| compound | case | method | remark | result |
|---|---|---|---|---|
| surface reaction CH3CCH* + O* ⟶ CH3CC* + OH* on the Mo(321) slab | - | rev-vdW-DF2 | - | C-H distance in the transition state (breaking bond) 1.49 Å; H-O distance in the transition state (forming bond) 1.28 Å; magnitude of the transition state's imaginary frequency (rigid slab) 1680 cm-1; net Bader charge on the adsorbate in the transition state -2.09 e; zero-point correction to the forward barrier -0.14 eV |
| fluorine at the coincidence-lattice interface between Mo(110) and the N-terminated (000-1) face of wurtzite-structure AlN | substituting for Mo 0.6 Å from the interface plane, one solute atom per 0.84 nm², matched at 6:5 surface cells, rotated by 19.5°, AlN strained by 1.4% and -0.6% | r²SCAN | not checked against measurements; an idealized interface, with no sites tried inside the AlN | segregation energy from a substitutional site in bulk Mo (negative if bound) -3.16 eV |
| CHCCHCC/Ru(0001) adsorption system | - | RPBE//rev-vdW-DF2 | the same calculation in rev-vdW-DF2 missed its lab check | formation energy (against CH4(g) and H2(g)) 6.92 eV |
| gas-phase DEA reaction AlH2Cl + e⁻ → AlH2 + Cl⁻ | - | B2GP-PLYP-D3(BJ)//ωB97X-D3(BJ) | not checked against measurements | thermochemical threshold energy at 0 K 1.58 eV |
| amorphous Al2O3 with 7.2 OH/nm² | reaction O-[C3H7Cl2Si]* + MoCl5 → O-MoCl4* + [C3H7Cl2Si]Cl at a full inhibitor layer of trichloro(propyl)silane (bound by Si(nPr)Cl3 + H* → SiC3H7Cl2* + HCl; 2.7 per nm²), 1.11 nm² cell, gas at 10 Pa | transition-state theory on rev-vdW-DF2//r2SCAN+rVV10 | not checked against measurements; one patch of a glass that a learned potential made; the slab has a lower form; with estimated vibrations | log10 of the net rate per site in s⁻¹, ignoring competing reactions (250 °C) -11.7; log10 of the net rate per site in s⁻¹, ignoring competing reactions (400 °C) -9.6; log10 of the net rate per site in s⁻¹, ignoring competing reactions (550 °C) -8.2 |
| the gas-phase dissociative ionization e⁻ + SiBr(OMe) → Si(OMe)⁺ + Br + 2 e⁻ | - | ωB97M-V//ωB97X-D3(BJ) | not checked against measurements | thermochemical threshold energy at 0 K 10.00 eV |
| gas-phase reaction Cu(NEtMe) → CuH + MeN=CHMe | - | CCSD(T)//PBE0-D3(BJ) | not checked against measurements | activation enthalpy at 298 K (one step) 126.8 kJ/mol |
| amorphous form of In2O3 | O atom (bonded to 3 In; 3.10 Å from the defect) (the lower in coupling of 2 such) at an O vacancy holding one H (charge +1; as H on metal; the missing O was bonded to 3 In; nearest metals In at 2.1 Å, In at 2.3 Å, In at 3.1 Å, In at 3.7 Å and In at 3.9 Å) | HSE06 on r2SCAN geometries | such values missed their lab check; a learned potential made the glass; includes a lasting rearrangement of the glass | quadrupole coupling C_Q of ¹⁷O -4.78 MHz |